[PBEsol ΔSCF on r²SCAN+rVV10 geometries] fluorinated α-Al2O3(1-102), with 8.2 terminal F and 8.2 bridging F per nm², surface Al atom (bonded to 5 O and F; 3.2 Å below the surface's top heavy atom; one of 10 alike) (remark: its lab check passed, but had no case like this; the surface is metastable, as it has a lower form): XPS chemical shift of Al 2p3/2 from the substrate component = 0.30 eV